Simulation summary

ordered ZnS₀.₈Te₀.₂ (I4̄) | Stillinger-Weber (force field) | volume: 21.6 Å^3/atom
CsTeSe3 (P21/c), (001) surface, 19.6 Å film | DFT-r2SCAN | γ_surf: 0.17 J/m^2
Sr₂SnS₃ (001) (C2/c), 15.9 Å thick film | DFT-HSE06 | calculated min. direct gap: 2.571 eV
Sn5S6 (C2/m), (010) surface, 16.9 Å film | BEEF-vdW | VBM depth below vacuum: 5.19 eV
ordered In₀.₅Ga₀.₅P₀.₂₅Sb₀.₇₅ (P3m1), neutral vacant gallium site (next to 1 P and 3 Sb), 32-atom simulation cell, with respect to the elemental phases | PET-OMat-S (machine-learned potential) | E_f: 2.36 eV
HfPtSi (Pnma), Ir substituting for Pt, 1 in 8 | DFT-r2SCAN | unit-cell edge length a: 6.558 Å | cell length b: 3.881 Å | lattice parameter c: 7.522 Å | avg. dopant–NN distance (12 neighbors): 2.805 Å | atomic volume change ΔΩ/Ω_0: -0.281 %
SnPbGe4Si10 (Amm2) | GFN1-xTB (tight binding) | bulk elastic modulus: 74 GPa
Nb (Im-3m) | PBEsol+DMFT | long-time d-shell moment in the paramagnet (maximum over sites): 0.126 Bohr magnetons | largest instantaneous d-shell magnetic moment: 1.744 Bohr magnetons